{"formula": "tetragonal Au4MnS4", "sg": "I-42m, no. 121", "xc": "PBEsol", "ΔH_f [eV per atom]": 0.1}